Computed values

## CuAu-I-type MnPd, (001) in-plane biaxial strain of +1%
r²SCAN+SOC results
density of states within about 0.4 eV of the Fermi energy: 0.322 states/eV per atom
highest spin moment of any atom: 4.147 Bohr magnetons
maximum absolute m_orb over all atomic sites: 0.005 Bohr magnetons
expt.: unstrained MnPd (CuAuI type, P4/mmm): ordered moment 4.4 μB (for Mn, 298 K, neutron diffraction)

## K3HfZr2Te6 (Cm)
r²SCAN+SOC results
density of states within about 0.4 eV of the Fermi energy: 0.523 states/eV per atom

## CaYPd₆Au₄ (Immm, no. 71)
optB86b-vdW results
density of states within about 0.4 eV of the Fermi energy: 0.523 states/eV per atom

## Hf₃Rh₂Cu (P4/mmm, no. 123)
OFR2 results
density of states within about 0.4 eV of the Fermi energy: 0.741 states/eV per atom